Computed values

## alpha-quartz SiO2 (P3221), S on O's site next to interstitial H, charge 0, spin 1/2, about C1 symmetry, nucleus: S with 2 Si at 2.08 to 2.09 Å and 1 H at 2.21 Å, part of the defect, 2.21 Å from the atom with the most spin
HSE06 results
remark: this charge is never the stable one; the sign means little, as η is near 1
quadrupole coupling constant (QCC) eQV_zz/h for sulfur-33: -16.7 MHz
ηQ: 0.99